Task: estimate the DFT-PBEsol result for tetragonal Fe-Co-Pt-Ni compound Fe5Co3PtNi in P4mm.
Answer: atomic volume 11.4 A^3/atom